r²SCAN gives an extra Ru atom in fluorosilicate glass (SiOF) with 7% F (charge 0, mean over cells) (remark: not checked against measurements; the glass is a bond-switching model) an Em for migration 10 Å away from the lowest-energy site of 1.14 eV.

B2GP-PLYP-D3(BJ)//ωB97X-D3(BJ) gives gaseous RuO2H (name: hydridodioxoruthenium) (remark: not checked against measurements) a vertical ionization energy of 10.24 eV, an adiabatic ionisation energy to the rearranged cation of 9.28 eV, an EA_vert of 2.38 eV, an electron affinity (adiabatic) of 2.72 eV and an E(neutral) − E(anion) at the anion's equilibrium geometry of 2.66 eV.